formula  space group  functional  electron effective mass m* [m_e]
Ra3Sr3Se2O4  P-1  DFT-PBEsol  0.29
NaCaHgSb  F-43m  PBEsol+D3  0.16
Rb2ZnCdOSe2  Cm  DFT-PBEsol  0.20
InCdBiBr4Cl2  C2  rev-vdW-DF2  0.84